formula & system & functional & remark & Gibbs energy of the reactant complex relative to the separated reactants (25 °C) [kJ/mol] & Gibbs energy of the first transition state relative to the separated reactants (Si-F forms and 2 H transfers, 25 °C) [kJ/mol] & Gibbs energy of the intermediate relative to the separated reactants (adduct, 25 °C) [kJ/mol] & Gibbs energy of the second transition state relative to the separated reactants (Si-H breaks and H transfer, 25 °C) [kJ/mol] & Gibbs energy of the product complex relative to the separated reactants (25 °C) [kJ/mol] \\
\hline
cleavage of the Si-H bond of SiH$_2$(GeH$_3$)-H (a cluster model of SiGe) by HF$_2$⁻ with NH$_4$⁺ in aqueous solution & microsolvated by 3 additional H2O, c(preassociated etchant) = 1 mol/L, associative path & ωB97M-V/C-PCM//B3LYP-D4 & this method missed its lab check & 38.0 & 79.0 & 63.0 & 79.9 & -53.0 \\